Computed values

ZnTe (space group F-43m), interstitial H, charge +1, C3v symmetry, local vibrational mode: the highest of 2, mainly a stretch of Te-H by r2SCAN meta-GGA (remark: the neighbours' giving way would lower it by roughly 1%) -> single-mode anharmonic fundamental ν_01 1876 cm^-1, anharmonic v = 0 → 2 transition wavenumber 3712 cm^-1, anharmonic fundamental ν_01 after H → D isotopic substitution 1342 cm^-1, anharmonic isotopic frequency ratio ν_H/ν_D 1.398, relative anharmonic shift from the harmonic wavenumber -3.3 %